First-principles data

| crystal | space group | case | functional | remark | result |
|---|---|---|---|---|---|
| ErAgTe2 | P-421m | - | HSE06 | doubtful | calculated band-gap energy 1.47 eV |
| CsGdTe2 | P63/mmc | - | MACE-MPA-0 (machine-learned potential) | - | lowest ω_opt(Γ) (< 0 if imaginary) 24.28 cm-1 |
| pyrite-type GeN2 | Pa-3, cubic | - | r2SCAN | - | atomic volume 8.6 Å^3/atom |
| Co2Al | P63/mmc | - | r2SCAN | - | atomic volume 11.7 Å^3/atom |
| O2 Rb1 Y1 | R-3m, rhombohedral | - | PBEsol | - | atomic volume 16.7 Å^3/atom |
| Hf1 O8 Ti3 | C2/m, monoclinic | - | revTPSS | doubtful | electron effective mass m* 0.92 mₑ |
| Mg1 Zn1 Zr1 | P4/nmm, tetragonal | - | rev-vdW-DF2 | - | electronic density of states near the Fermi level (within about 0.2 eV) 0.568 states/eV per atom |
| Ag2 Hf5 Ta1 | P-4m2, tetragonal | +2.4% uniaxial strain along [001] | HSE06 | - | atomic volume 20.5 Å^3/atom |
| C2H6Hg | P21/c | - | HSE06+D3 | - | shortest Hg–X distance (X in the first shell) 2.106 Å; maximum distance from Hg to its first-shell neighbors 2.106 Å |
| magnesium telluride (MgTe) | P42/mnm, tetragonal | - | WC | - | threshold energy for strong absorption (10 per micrometer) 3.319 eV; optical reflectivity at a wavelength of 589 nm 20.77 %; n(589 nm) 2.675; optical extinction coefficient at a wavelength of 589 nm 0.000; n(193 nm) 1.445; optical extinction coefficient at a wavelength of 193 nm 2.315 |
| Ni2 Np1 Si2 | I4/mmm, tetragonal | +0.75% biaxial strain in the (110) plane | PBEsol | doubtful: the average over energy may be far from the value at the Fermi level itself, and can even change the other way | electronic density of states near the Fermi level (within about 0.4 eV) 1.672 states/eV per atom |
| Ca6 Cd2 N1 | Fm-3m, cubic | +1% biaxial strain in the (111) plane | MACE-MPA-0 (machine-learned potential) | - | energy relative to the unstrained structure 1.105 meV/atom; avg. in-plane stress (+ = tension) 0.605 GPa |